BF3 adsorbed on bare W(110), coverage 0.88 per nm², intact | vdW-DF2 | shortest bond from adsorbate B to surface W: 2.55 Å